* gaseous SeMe(NEt2), name: (diethylamido)(methyl)selenium: ωB97M-V//ωB97X-D3(BJ) Se 4p character of the orbital vacated on vertical ionization 90 %, H 1s character of the orbital vacated on vertical ionization 4 %, r.m.s. radius of the orbital that loses an electron on vertical ionisation 1.6 Å